First-principles data

Formula & Space group & Case & Functional & Result & expt. \\
\hline
Al₂GaInO₆ & R3 & - & GGA-PBE & lattice parameter a 5.054 Å; length of lattice vector c 13.74 Å; crystal density 5.484 g cm⁻³; ⟨d$_{NN}$⟩ 1.929 Å & - \\
RhPt & P4/mmm & - & GGA-PBEsol & lattice parameter a 2.723 Å; length of lattice vector c 3.843 Å; crystal density 17.37 g cm⁻³; ⟨d$_{NN}$⟩ 2.720 Å; smallest first-neighbour distance of rhodium 2.720 Å; longest Rh–X distance (X = first-shell neighbor) 2.723 Å & - \\
Pr$_3$Ni$_{13}$B$_2$ & P6/mmm & - & GGA-PBE & lattice parameter a 5.039 Å; length of lattice vector c 10.92 Å & a = 5.048 Å (298 K) \\
W$_6$CdSiSe$_6$ & P-6 & - & GGA-PBE & lattice parameter a 8.407 Å; length of lattice vector c 4.607 Å; crystal density 10.11 g cm⁻³; ⟨d$_{NN}$⟩ 2.686 Å & - \\
SrCaTa$_2$O$_6$ & Imm2 & under biaxial strain of -1.2% in the (001) plane & r²SCAN & lattice parameter a 5.586 Å; cell length b 7.853 Å; length of lattice vector c 5.743 Å; crystal density 7.718 g cm⁻³; ⟨d$_{NN}$⟩ 2.111 Å; smallest first-neighbour distance of strontium 2.517 Å & - \\
PtPdGeSi & Pm & - & GGA-PBEsol & lattice parameter a 5.675 Å; cell length b 3.573 Å; length of lattice vector c 6.062 Å; crystal density 10.87 g cm⁻³; ⟨d$_{NN}$⟩ 2.458 Å & - \\
IrAl$_5$Cu & P-6m2 & - & GGA-PBE & lattice parameter a 2.877 Å; length of lattice vector c 29.77 Å; crystal density 6.079 g cm⁻³; ⟨d$_{NN}$⟩ 2.647 Å; smallest first-neighbour distance of aluminum 2.590 Å; longest Al–X distance (X = first-shell neighbor) 2.877 Å & - \\
HfTiW$_2$Si$_4$ & Pmm2 & - & r²SCAN & lattice parameter a 3.021 Å; cell length b 7.864 Å; length of lattice vector c 5.231 Å; crystal density 9.439 g cm⁻³; ⟨d$_{NN}$⟩ 2.576 Å & - \\
Ba$_2$OBr$_2$ & Cmmm & - & GGA-PBE & lattice parameter a 5.633 Å; cell length b 14.87 Å; length of lattice vector c 3.750 Å; crystal density 4.763 g cm⁻³; ⟨d$_{NN}$⟩ 2.936 Å & - \\
BiSbAs2O10 & P-1 & +2% biaxial strain in the (100) plane & GGA-PBE & lattice parameter a 5.521 Å; cell length b 5.881 Å; length of lattice vector c 7.547 Å; crystal density 4.969 g cm⁻³; ⟨d$_{NN}$⟩ 1.809 Å; smallest first-neighbour distance of bismuth 2.102 Å & - \\
Al$_2$NP & R3m & - & PBE+D3(BJ) & lattice parameter a 3.444 Å; length of lattice vector c 17.35 Å; crystal density 2.764 g cm⁻³; ⟨d$_{NN}$⟩ 2.024 Å; smallest first-neighbour distance of aluminum 1.899 Å; longest Al–X distance (X = first-shell neighbor) 2.054 Å & - \\
ordered W$_{0.5}$Mo$_{0.5}$Se$_2$ & P-6m2 & under biaxial strain of +1.5% in the (0001) plane & PBE+D3(BJ) & lattice parameter a 3.325 Å; length of lattice vector c 12.67 Å; crystal density 8.153 g cm⁻³; ⟨d$_{NN}$⟩ 2.539 Å; smallest first-neighbour distance of tungsten 2.543 Å; longest W–X distance (X = first-shell neighbor) 2.543 Å & - \\